First-principles data

formula	symmetry	case	functional	result
Sm2Cu2In	Cmmm, orthorhombic	cell parameters taken from Sm2Ni2In	PBEsol	net magnetization 2.36 Bohr magnetons per atom
BaCaTaNbO6	F-43m	+2% uniaxial strain along [001]	r2SCAN	density 6.763 g cm⁻³; average nearest-neighbor distance 2.183 Å; smallest first-neighbour distance of calcium 2.852 Å; first-shell Ca bond distance (max.) 2.887 Å; average lateral strain -0.422 %
CaRhIn2	Cmcm, orthorhombic	-	r2SCAN	density 6.938 g cm⁻³; average nearest-neighbor distance 2.805 Å; unit-cell parameter a 4.343 Å; length of lattice vector b 10.40 Å; lattice parameter c 7.894 Å; mean distance between the rhodium site and the 9 closest atoms 2.870 Å
Sn2GeTe6	R-3, rhombohedral	-	r²SCAN+rVV10	density 6.702 g cm⁻³; average nearest-neighbor distance 2.950 Å; unit-cell parameter a 7.380 Å; lattice parameter c 16.95 Å; mean distance between the tellurium site and the 3 closest atoms 2.989 Å